Calculated properties

revPBE run on orthorhombic NiCdPb8 (space group C222, No. 21), in the NiCdSn8 lattice finished: density of electronic states g(E) within roughly 0.2 eV on either side of the Fermi level = 0.506 states/eV per atom